Computed values

orthorhombic Sn1 Te4 Zr1 (Cmc2_1) by HSEsol → average volume per atom 31 Å³/atom